crystal, symmetry, case, theory, remark, work function Φ [eV]
Pt3Te8, R-3, "(0001) surface, 7.2 Å film", HISS, doubtful, 5.04
Au2Zn2Al, -, "(010) film, about 14 Å thick (on the ordered crystal's own axes), with Pd for the outermost Au", WC, "doubtful: the cells may differ in a second way, such as a distortion that only some of them made, so their differences needn't come from the stated change", 4.38
calcium palladium antimonide (CaPd2Sb), "Pnma, #62", "(110) slab, film thickness 7.8 Å", SCAN+rVV10, -, 4.25
strontium yttrium sulfide (Sr2YS3), "P-3m1, #164", "(11-20) slab, film thickness 8.1 Å", r2SCAN meta-GGA, -, 2.00
(110)-oriented CsCl-type LaAg surface, "Pm-3m, #221", film thickness 15.9 Å, r2SCAN meta-GGA, -, 2.85
Ti-Mo-Cu compound Ti2MoCu, "Fm-3m, #225", "(110) slab, film thickness 8.7 Å", r2SCAN meta-GGA, -, 4.42
Au-Ag compound AuAg, "Pmma, #51", "(100) slab, film thickness 11.9 Å", rev-vdW-DF2, -, 5.11
VBiO3, Pnma, "(100) surface, 11.2 Å film", DFT (PBEsol), -, 3.68